Computed values

Calculations on the self-trapped-hole peroxide state (q = +2) in a-In-Ga-Zn-O with In:Ga:Zn = 5:1:6 (within a few angstroms of a valence-band-edge oxygen atom, originally with zinc neighbors at 1.96, 1.98 and 2.00 Å and one indium at 2.15 Å) with r2SCAN (remark: a learned potential made the glass; not checked against measurements, and a related check on crystals missed; one site in one model; the holes would rather be in the valence band) yield a transition level ε(0/2+) measured down from the CBM of 1.25 eV and a transition level ε(0/2+) measured from the VBM of -0.13 eV. With r2SCAN ΔSCF on HSE06 geometries, we obtain for an O atom (bonded to 2 Al at 1.77 to 1.85 Å and 1 Zn at 2.09 Å; 0.8 Å into the amorphous Al2O3 from the interface) in a stack of amorphous Al₂O₃ film on ZnO(112̄0) (remark: atoms' shifts narrowly missed their lab check; one small model of the interface; includes this model's interface dipole) an O 1s binding energy shift relative to the average inside the ZnO layer of 0.31 eV. Calculations on the reaction Ru(EtCp)2 → Ru(EtCp)* + EtCp* (dissociative adsorption) on (2×2)-O/Ru(0001) with 1/4 ML of O at hcp sites (surface cell area 1.01 nm²) with rev-vdW-DF2//r2SCAN+rVV10 (remark: r2SCAN+rVV10 missed its lab check on barriers) yield an Ea from the adsorbed state of 1.07 eV, a transition state energy with respect to the isolated reactants of -0.18 eV, a reverse barrier of 0.88 eV and an energetic span δE, max(Ej − Ei) with state j after state i of 1.07 eV. With PBEsol ΔSCF on r2SCAN+rVV10 geometries, we obtain for an F atom (bonded to C, and to Hf of the surface) of intact adsorbed CF4 on surface-hydroxylated m-HfO₂(1̄11) (2.3 OH_t and 2.3 OH_br per nm²) (surface concentration Γ = 0.76 nm⁻²) (remark: its lab check passed, but had no case like this) a F 1s BE (vs. E_vac of the adsorbate-free surface, one-point calibration to experiment) of 694.26 eV. Calculations on the Agᵢ defect in α-quartz SiO₂ (space group P3₂21, trigonal) (total magnetization (μB): 1 for q = +2, 0 for q = +1) with HISS (remark: such values missed their lab check) yield a PL band width W(0 K) for electron capture by the +2 state of 0.65 eV. Calculations on CF adsorbed on bare Si(100), with buckled dimers (p(2×2)) (coverage 0.85 per nm², intact) with r2SCAN+rVV10 (remark: at best metastable, as a reacted form is lower in r2SCAN+rVV10) yield a total Bader charge summed over the adsorbate atoms, net of nuclear charge of -1.52 e, a vacuum level shift ΔE_vac due to adsorption of 0.09 eV and a magnitude of the net Hirshfeld spin moment on the adsorbate of 0.62 μB. Calculations on a single Mo adatom on 1 ML pseudomorphic Rh/Ir(111) with PBEsol (remark: not checked against measurements; the added element's arrangement is assumed) yield an activation energy for adatom hopping along the easiest direction of 0.505 eV. Calculations on an O atom (bonded to 3 Ga at 1.85 to 1.91 Å) in amorphous GaZnO_x (Ga/Zn = 2/1) (quenched sample no. 2, free of defects) with LAK on r2SCAN geometries (remark: such values missed their lab check; a learned potential made the glass) yield a ¹⁷O quadrupole coupling constant (C_Q) of 5.73 MHz. Calculations on the aqueous conversion of [Zn(C5H7O2)(H2O)4]⁺ (octahedral, singlet, ligand bound by 2 carbonyl O) to [Zn(C5H7O2)(H2O)3]⁺ (trigonal bipyramidal, singlet, ligand bound by 2 carbonyl O) (balanced by liquid water; ligand, in any protonation state: acetylacetonate) with LC-ωPBE-D3(BJ)/SMD//B3LYP-D4 with no outer waters (remark: not checked against measurements) yield a ΔG°(25 °C) of -0.8 kJ/mol. With HSE06 on r2SCAN geometries, we obtain for an O atom (bonded to 1 In and 3 Zn; 3.05 Å from the defect) at interstitial H (charge -1; as H on metal; nearest metals Zn at 1.7 Å, Zn at 1.7 Å, Ga at 2.2 Å, In at 2.8 Å and In at 3.0 Å) in am-InGaZnO₄ (remark: such values missed their lab check; a learned potential made the glass; usually not the lowest form at this charge) a ¹⁷O quadrupole coupling constant (C_Q) of -2.02 MHz. Calculations on an O atom (bonded to 3 Ga; 3.65 Å from the defect) at an O vacancy (charge 0; the missing O was bonded to 3 Ga; nearest metals Ga at 1.3 Å, Ga at 1.7 Å, Ga at 3.0 Å, Ga at 3.2 Å and Ga at 3.3 Å) in amorphous Ga2O3 with LAK on r2SCAN geometries (remark: such values missed their lab check; a learned potential made the glass; includes a lasting rearrangement of the glass) yield a ¹⁷O quadrupole coupling constant (C_Q) of 5.46 MHz. With scalar-relativistic LDA, we obtain for a free pair of neutral oxygen and germanium atoms (lowest state found, head-on (180° c.m. scattering), c.m. energies) (remark: not checked against measurements) a distance of closest approach at 1000 eV of 0.3976 Å and a distance of closest approach at 3000 eV of 0.2545 Å. With HSE06 on r2SCAN+rVV10 geometries, we obtain for cation-codoped polar orthorhombic Hf₀.₅Zr₀.₅O₂ containing La (6.25% of cation sites) and Ta (6.25% of cation sites) (σ = 0, Hf₁₄Zr₁₄La₂Ta₂O₆₄ SQS (one configuration), homogeneous P reversal through P4_2/nmc) (remark: not checked against measurements) a polarisation switching barrier of 38.4 meV per formula unit. With harmonic transition-state theory on r2SCAN+rVV10//rev-vdW-DF2, we obtain for the reaction ZrI4* + H* → ZrI3* + HI* on Si-terminated ZrSi2(021) (axes c < a < b) (remark: the same calculation in rev-vdW-DF2 missed its lab check on barriers; the saddle is mainly another motion than the bond's breaking) a log10(kf/s⁻¹) at 200 °C, per site at unit coverages of -7.4, a log10(kf/s⁻¹) at 300 °C, per site at unit coverages of -3.7, a log10(kf/s⁻¹) at 400 °C, per site at unit coverages of -1.1 and a log10 of the reverse rate coefficient in s⁻¹ per surface site at 300 °C, for unit coverages of the reacting species of 6.9. Calculations on near-interface O vacancy in Al₂O₃/GaN(0001) (depth 3.6 Å in a-Al₂O₃ from interface 1 with the Ga face (0001) of GaN, site with 3 Al neighbours) with HSE06 (remark: one site in one model; a lower structure may be missing; this method missed its lab check; includes rebonding) yield a ΔQ = (Σ mi ΔR_i²)^½ between charge states +2 and 0 of 11.3 amu^½ Å. With PBEsol ΔSCF on r2SCAN geometries, we obtain for Cu on Zn's site next to Si on Zn's site in wurtzite ZnO (space group P63mc) (charge +1, atom: Zn with 4 O at 1.98 to 2.00 Å and 1 Cu at 2.70 Å, 2.7 Å from the defect) (remark: such values missed their lab check, which had only other elements) a Zn 2p binding energy shift with respect to the pristine bulk of 0.24 eV.